DFT results

Crystal  Space group  Method  Magnetic moment per atom [μB per atom]
zinc tetracyanidoborate  P-3m1  r2SCAN+rVV10  0.00
NbCoAs  Pnma  DFT (r2SCAN)  0.27
Li4CuNi3(PO4)4  Pm  r2SCAN+U  0.04
NaHf3Te6  P-3m1  optB86b-vdW  0.00
SrPtO3  Pm-3m  DFT (r2SCAN)  0.00
ordered In0.5Al0.5Te  I4/mcm  hybrid DFT (HSE06)  0.00
manganese(II) carbodiimide  R-3m  DFT (r2SCAN)  0.00
NaPtGe2As  I4mm  DFT (r2SCAN)  0.00